[rev-vdW-DF2] Ba3Au2P4 (C2/m): average volume per atom = 25 Å^3/atom
[MACE-MPA-0 (machine-learned potential)] Ta2MoO6 (tantalum molybdenum oxide) (No. 162): average volume per atom = 12 Å^3/atom